copper (Fm-3m, #225), substitutional Ru-Ti pair (both on Cu sites), 108-site supercell | r2SCAN meta-GGA (remark: this method missed its lab check on indium's pairs in Cu and Ag; the interaction reaches far, so further shells and periodic images may matter) | binding energy of the lowest-energy configuration found (positive = attractive): 0.808 eV